## Co3In2P4 [P21/m]
r2SCAN+rVV10 results
mass per unit volume: 6.28 g/cc
formation energy ΔEcp relative to the most competing phases: 129 meV/atom
cohesive energy of the solid: 4.13 eV/atom
N(EF): 0.37 per eV per atom

## CaSiAs2S6 [P1, no. 1]
r2SCAN results
mass per unit volume: 2.62 g/cc
formation energy ΔEcp relative to the most competing phases: 40 meV/atom
cohesive energy of the solid: 3.80 eV/atom

## PtZrIrS5 [C2/m, no. 12]
r2SCAN+rVV10 results
mass per unit volume: 6.93 g/cc
formation energy ΔEcp relative to the most competing phases: 81 meV/atom
cohesive energy of the solid: 5.31 eV/atom

## Ag2Fe2ZrO5 [P63/mmc, no. 194]
r2SCAN+U results
mass per unit volume: 6.34 g/cc
formation energy ΔEcp relative to the most competing phases: 397 meV/atom
N(EF): 0.34 per eV per atom

## Ni5As4 [Pmn21, no. 31]
r2SCAN+rVV10 results
mass per unit volume: 8.06 g/cc
cohesive energy of the solid: 4.37 eV/atom
N(EF): 0.462 per eV per atom

## Bi2TeSe5 [P21/m, no. 11]
r2SCAN+rVV10 results
mass per unit volume: 6.67 g/cc
formation energy ΔEcp relative to the most competing phases: 60 meV/atom
cohesive energy of the solid: 2.86 eV/atom

## Sc3RhB2 [Cm, no. 8]
r2SCAN results
mass per unit volume: 4.81 g/cc
formation energy ΔEcp relative to the most competing phases: 60 meV/atom
cohesive energy of the solid: 5.74 eV/atom
N(EF): 0.60 per eV per atom

## HgNbSe3 [P21, no. 4]
r2SCAN+rVV10 results
mass per unit volume: 6.74 g/cc
formation energy ΔEcp relative to the most competing phases: 54 meV/atom
cohesive energy of the solid: 3.78 eV/atom

## Li2CuFeO4 [P2/c, no. 13]
r2SCAN+U results
mass per unit volume: 4.54 g/cc
formation energy ΔEcp relative to the most competing phases: 81 meV/atom

## Sc2ZrO5 [P1, no. 1], non-spin-polarized
r2SCAN+rVV10 results
mass per unit volume: 4.55 g/cc
cohesive energy of the solid: 7.36 eV/atom

## MoSbS4 [P3, no. 143]
r2SCAN+rVV10 results
mass per unit volume: 4.42 g/cc
formation energy ΔEcp relative to the most competing phases: 70 meV/atom
cohesive energy of the solid: 4.08 eV/atom
N(EF): 0.31 per eV per atom

## BiGaO3 [Cmcm, no. 63]
r2SCAN results
mass per unit volume: 9.09 g/cc
formation energy ΔEcp relative to the most competing phases: 122 meV/atom
cohesive energy of the solid: 4.31 eV/atom

## Cu3NbO4 [C2/c, no. 15]
r2SCAN results
mass per unit volume: 5.54 g/cc
formation energy ΔEcp relative to the most competing phases: 43 meV/atom
cohesive energy of the solid: 5.19 eV/atom

## Cu3WO6 [R-3, no. 148]
r2SCAN+U results
mass per unit volume: 7.43 g/cc
formation energy ΔEcp relative to the most competing phases: 114 meV/atom
expt.: Cu3WO6 (Pa-3): density = 6620 kg/m³, or 6.62 g/cm³

## B2O2S [P1, no. 1]
r2SCAN+rVV10 results
mass per unit volume: 2.05 g/cc
formation energy ΔEcp relative to the most competing phases: 37 meV/atom
cohesive energy of the solid: 6.12 eV/atom

## Cu6ZnSn [P4/mmm, no. 123]
r2SCAN results
mass per unit volume: 8.04 g/cc
formation energy ΔEcp relative to the most competing phases: 251 meV/atom
cohesive energy of the solid: 3.30 eV/atom
N(EF): 0.30 per eV per atom

## CdZn2Be2Te5 [C2, no. 5]
r2SCAN+rVV10 results
mass per unit volume: 5.59 g/cc
cohesive energy of the solid: 2.98 eV/atom

## SrCoSb2S5 [P-1, no. 2]
r2SCAN results
mass per unit volume: 4.09 g/cc
cohesive energy of the solid: 3.71 eV/atom

## Ta2Cr4SiC4P [Pmma, no. 51]
r2SCAN results
mass per unit volume: 8.33 g/cc
formation energy ΔEcp relative to the most competing phases: 70 meV/atom
cohesive energy of the solid: 6.01 eV/atom
N(EF): 0.48 per eV per atom

## MgTe [P6422]
r2SCAN+rVV10 results
mass per unit volume: 4.25 g/cc
formation energy ΔEcp relative to the most competing phases: 85 meV/atom
cohesive energy of the solid: 3.10 eV/atom
expt.: MgTe (phase not stated): cohesive energy = 2.86 eV per atom (heats of formation); MgTe (wurtzite, P63mc): density = 3.85 g/cm³

## Zr2Re3Os [P63/mmc]
r2SCAN results
mass per unit volume: 15.01 g/cc
cohesive energy of the solid: 7.46 eV/atom
N(EF): 0.74 per eV per atom

## Ti2RuSi [Cmcm, no. 63]
r2SCAN results
mass per unit volume: 6.34 g/cc
formation energy ΔEcp relative to the most competing phases: 43 meV/atom
cohesive energy of the solid: 5.89 eV/atom
N(EF): 0.39 per eV per atom

## Sn3O5Te [P2/m, no. 10]
r2SCAN+rVV10 results
mass per unit volume: 6.64 g/cc
formation energy ΔEcp relative to the most competing phases: 41 meV/atom
cohesive energy of the solid: 4.64 eV/atom
N(EF): 0.06 per eV per atom

## CdMnSe2 [Pna21]
r2SCAN+rVV10 results
mass per unit volume: 5.10 g/cc
formation energy ΔEcp relative to the most competing phases: 11 meV/atom
cohesive energy of the solid: 3.36 eV/atom

## MgIn2Ga [R3m]
r2SCAN results
mass per unit volume: 5.46 g/cc
formation energy ΔEcp relative to the most competing phases: 18 meV/atom
cohesive energy of the solid: 2.43 eV/atom
N(EF): 0.24 per eV per atom

## Fe2AgGe [P-3]
r2SCAN results
mass per unit volume: 8.61 g/cc
formation energy ΔEcp relative to the most competing phases: 55 meV/atom
cohesive energy of the solid: 4.02 eV/atom
N(EF): 0.40 per eV per atom

## InGa3Se6 [Pc]
r2SCAN+rVV10 results
mass per unit volume: 5.13 g/cc
formation energy ΔEcp relative to the most competing phases: 11 meV/atom
cohesive energy of the solid: 3.48 eV/atom

## RuS2 [Pnnm, no. 58]
r2SCAN results
mass per unit volume: 5.95 g/cc
cohesive energy of the solid: 4.74 eV/atom
expt.: RuS2 (Pa-3): cohesive energy = 4.88 eV per atom; RuS2 (laurite, Pa-3): density = 6.248 g/cm³ (X-ray density)

## Ba10Ir3O18(O2) [C2]
PBEsol results
mass per unit volume: 6.90 g/cc
formation energy ΔEcp relative to the most competing phases: 21 meV/atom

## spinel CoCr2O4 [Fd-3m, no. 227]
r2SCAN results
mass per unit volume: 5.24 g/cc
formation energy ΔEcp relative to the most competing phases: -42 meV/atom
cohesive energy of the solid: 5.42 eV/atom
expt.: density = 5.14 g/cm³ (cubic)

## Ti3BC2 [Cmcm]
r2SCAN results
mass per unit volume: 4.74 g/cc
formation energy ΔEcp relative to the most competing phases: 46 meV/atom
cohesive energy of the solid: 6.87 eV/atom
N(EF): 0.28 per eV per atom

## Sc2Te2Se [Cmc21]
r2SCAN+rVV10 results
mass per unit volume: 5.09 g/cc
formation energy ΔEcp relative to the most competing phases: 15 meV/atom
cohesive energy of the solid: 4.83 eV/atom